First-principles data

Y2OsNiGe4 (space group Pm) was studied in HSEsol, where its calculated band gap equals 0.00 eV.
Within HSEsol, ScTlGeCl6 (space group P312) is found to have a calculated band gap of 4.26 eV.
The (010) surface of Si2CGe (space group C2/m) (5.3 Å film) was studied in HSE06, where its calculated band gap equals 0.00 eV.
Ba<sub>2</sub>CaF<sub>6</sub> (space group #71) was studied in HISS, where its calculated band gap equals 9.70 eV.